Task: estimate the scalar-relativistic PBE0 result for the isolated neutral Ar–Sr diatomic system (lowest-energy state found, zero impact parameter, as a function of c.m. collision energy) (remark: not checked against measurements).
Answer: distance of closest approach (at 1000 eV) 0.543 Å and distance of closest approach (at 3000 eV) 0.370 Å

Task: estimate the scalar-relativistic r2SCAN result for the isolated neutral Na–Cu diatomic system (lowest-energy state found, zero impact parameter, as a function of c.m. collision energy) (remark: not checked against measurements).
Answer: distance of closest approach (at 1000 eV) 0.4261 Å and distance of closest approach (at 3000 eV) 0.2813 Å

Task: estimate the scalar-relativistic ωB97M-V result for the isolated neutral N–Co diatomic system (lowest-energy state found, zero impact parameter, as a function of c.m. collision energy) (remark: not checked against measurements).
Answer: distance of closest approach (at 1000 eV) 0.3601 Å and distance of closest approach (at 3000 eV) 0.2235 Å

Task: estimate the scalar-relativistic r2SCAN result for the isolated neutral Mn–In diatomic system (lowest-energy state found, zero impact parameter, as a function of c.m. collision energy) (remark: not checked against measurements).
Answer: distance of closest approach (at 1 eV) 2.056 Å, distance of closest approach (at 3 eV) 1.885 Å, distance of closest approach (at 10 eV) 1.644 Å, distance of closest approach (at 30 eV) 1.396 Å, distance of closest approach (at 100 eV) 1.101 Å and distance of closest approach (at 300 eV) 0.839 Å

Q: What does scalar-relativistic PBE0 give for an isolated pair of neutral F and Xe atoms (lowest electronic state found, head-on collision, by centre-of-mass energy) (remark: not checked against measurements)?
A: The distance of closest approach (at 1000 eV) is 0.4914 Å and the distance of closest approach (at 3000 eV) is 0.3237 Å.

Q: What does scalar-relativistic MP2 give for the isolated neutral As–I diatomic system (lowest-energy state found, zero impact parameter, as a function of c.m. collision energy) (remark: not checked against measurements)?
A: The distance of closest approach (at 1 eV) is 1.971 Å, the distance of closest approach (at 3 eV) is 1.880 Å, the distance of closest approach (at 10 eV) is 1.700 Å, the distance of closest approach (at 30 eV) is 1.468 Å, the distance of closest approach (at 100 eV) is 1.170 Å and the distance of closest approach (at 300 eV) is 0.914 Å.

Q: What does scalar-relativistic ωB97M-V give for the isolated neutral Fe–Nb diatomic system (lowest-energy state found, zero impact parameter, as a function of c.m. collision energy) (remark: not checked against measurements)?
A: The distance of closest approach (at 1 eV) is 1.611 Å, the distance of closest approach (at 3 eV) is 1.516 Å, the distance of closest approach (at 10 eV) is 1.371 Å, the distance of closest approach (at 30 eV) is 1.203 Å, the distance of closest approach (at 100 eV) is 0.989 Å and the distance of closest approach (at 300 eV) is 0.793 Å.

Q: What does scalar-relativistic Hartree-Fock give for the isolated neutral In–La diatomic system (lowest-energy state found, zero impact parameter, as a function of c.m. collision energy) (remark: not checked against measurements)?
A: The distance of closest approach (at 1000 eV) is 0.740 Å and the distance of closest approach (at 3000 eV) is 0.533 Å.